Computed values

Formula, System, Method, Remark, Final-state energy EFS measured from the neutral passivated site and gas-phase HF at infinite separation [eV], E(separated products) − E(separated reactants) [eV]
gallium dangling bond back-bonded to three nitrogen atoms near the interface of Si3N4 on polar Al0.25Ga0.75N faces, "0.6 Å into the Al0.25Ga0.75N from interface 1, the metal face, (0001), of Al0.25Ga0.75N against Si3N4, total charge 0, reaction: Ga-H + HF → Ga-F + H2", HSE06, one path at one site in one model; the bonds that change differ from those named; not checked against measurements, -0.36, -1.24